Simulation summary

Q: What does DFT-PBE give for B1 Nb1 in Pnma?
A: The density is 7.49 g/cm³, the cohesive energy is 7.41 eV/atom and the states at Fermi level is 0.22 per eV per atom.
In experiments on B1 Nb1 (Cmcm), the density is 7.5 g/cm³ (theoretical (X-ray) density).